DFT results

We ran rev-vdW-DF2 on a thin (101)-oriented layer of Zr4Mg5 (~8 Å thick ({103} of the parent tetragonal lattice), outermost Mg replaced by In) and found that its density of states N(E) averaged over approximately E_F ± 0.2 eV is 0.855 states/eV per atom.
We ran r2SCAN on an isolated sheet of TaGeTe4 [Cmc21, No. 36] (number of layers: 2) and found that its density of states N(E) averaged over approximately E_F ± 0.2 eV is 0.408 states/eV per atom.
When a MoV6(1 0 0) slab [C2/m, No. 12] (8.9 Å thick film) is calculated with r2SCAN, the density of states N(E) averaged over approximately E_F ± 0.2 eV is 1.310 states/eV per atom.
We ran HSE06 on a Ga2NiSc(0 1 0) slab [Cmcm, No. 63] (18.9 Å thick film) and found that its density of states N(E) averaged over approximately E_F ± 0.2 eV is 0.356 states/eV per atom.
When a Cu2Sc3(1 0 1) slab [P4/mmm, No. 123] (12.6 Å thick film) is calculated with HSE06, the density of states N(E) averaged over approximately E_F ± 0.2 eV is 0.616 states/eV per atom.
We ran r2SCAN on the (101) surface of Ba3Mg2 [P4/mmm] (8.4 Å film) and found that its density of states N(E) averaged over approximately E_F ± 0.2 eV is 1.264 states/eV per atom.
We ran r2SCAN on a Zr8CN2(0 0 1) slab [C2/m, No. 12] (14.6 Å thick film) and found that its density of states N(E) averaged over approximately E_F ± 0.2 eV is 0.841 states/eV per atom.
We ran PBEsol on a Pt3W(1 0 0) slab [Pmmn, No. 59] (6.8 Å thick film) and found that its density of states N(E) averaged over approximately E_F ± 0.2 eV is 0.741 states/eV per atom.
When a Cu2NiMn(1 0 0) slab [I-4m2, No. 119] (7.2 Å thick film) is calculated with MS-B86bl, the density of states N(E) averaged over approximately E_F ± 0.2 eV is 0.417 states/eV per atom, the spin polarization near E_F is -14.92 % and the largest atomic spin magnetic moment is 4.130 Bohr magnetons.
When Rh2Mg2Si [P4/mbm, No. 127] is calculated with r2SCAN, the density of states N(E) averaged over approximately E_F ± 0.2 eV is 0.428 states/eV per atom.
We ran r2SCAN on a Co4LaCaGe4(1 0 1) slab [P4/mmm, No. 123] (11.1 Å thick film) and found that its density of states N(E) averaged over approximately E_F ± 0.2 eV is 0.570 states/eV per atom.
We ran HSE06 on a thin (001)-oriented layer of Ni6PdFe2 (with a thickness of about 7 Å, orientation given in the ordered crystal's own axes) (remark: doubtful: the cells may be in different spin or electronic states, so their differences needn't come from the stated change) and found that its density of states N(E) averaged over approximately E_F ± 0.2 eV is 0.263 states/eV per atom, its spin polarization near E_F is -8.95 % and its largest atomic spin magnetic moment is 3.426 Bohr magnetons.
We ran PBEsol on a thin (11-20)-oriented layer of ZnSnSbBi (with a thickness of about 9 Å, orientation given in the ordered crystal's own axes) and found that its density of states N(E) averaged over approximately E_F ± 0.2 eV is 0.146 states/eV per atom.
When a Ga2Au8Sc(0 0 1) slab [C2/m, No. 12] (19.4 Å thick film) is calculated with HISS, the density of states N(E) averaged over approximately E_F ± 0.2 eV is 0.216 states/eV per atom.
When WV [Fd-3m, No. 227] is calculated with MGGAC, the density of states N(E) averaged over approximately E_F ± 0.2 eV is 0.929 states/eV per atom and the ⟨v_F⟩ is 4.912 10⁵ m/s.
When a ScLaC(0 1 0) slab [Pmmn, No. 59] (18.3 Å thick film) is calculated with vdW-DF3-opt1, the density of states N(E) averaged over approximately E_F ± 0.2 eV is 1.032 states/eV per atom.
When an isolated sheet of VHf2S6 [R-3, No. 148] (number of layers: 2) is calculated with r2SCAN+D3(BJ), the density of states N(E) averaged over approximately E_F ± 0.2 eV is 0.337 states/eV per atom, the spin polarization near E_F is 98.27 % and the largest atomic spin magnetic moment is 1.178 Bohr magnetons.
We ran optB88-vdW on the (100) surface of Ti2PdSi2 [P4/mbm] (9.3 Å film) and found that its density of states N(E) averaged over approximately E_F ± 0.2 eV is 0.877 states/eV per atom.
We ran SOGGA on the (110) surface of Au2AgAl [P4/mmm] (6.6 Å film) (remark: doubtful) and found that its density of states N(E) averaged over approximately E_F ± 0.2 eV is 0.285 states/eV per atom.
We ran HSE06 on a TaTi5N6(0 1 0) slab [C2/m, No. 12] (4.5 Å thick film) and found that its density of states N(E) averaged over approximately E_F ± 0.2 eV is 0.367 states/eV per atom.
When the (110) surface of LaYAgZn [F-43m] (10.3 Å film) is calculated with r2SCAN, the density of states N(E) averaged over approximately E_F ± 0.2 eV is 0.822 states/eV per atom.
We ran rVV10 on NiMoB2 [P21/m, No. 11] and found that its density of states N(E) averaged over approximately E_F ± 0.2 eV is 0.263 states/eV per atom.
We ran HISS on a Sn2Rh(1 0 1) slab [I4/mcm, No. 140] (8.5 Å thick film) (remark: doubtful) and found that its density of states N(E) averaged over approximately E_F ± 0.2 eV is 0.450 states/eV per atom.
When a ZnNiPtHf(1 0 0) slab [I-4m2, No. 119] (9.9 Å thick film) is calculated with HSEsol, the density of states N(E) averaged over approximately E_F ± 0.2 eV is 0.498 states/eV per atom.